Computed values

hexafluoroacetylacetone (enol) adsorbed on Mo(110), with half a layer of O in threefold hollows (2×1), associative (non-dissociative) adsorption at 0.89 nm⁻² by rev-vdW-DF2 (remark: at best metastable, as a reacted form is lower in r2SCAN+rVV10) -> shortest bond from adsorbate O to surface Mo 2.13 Å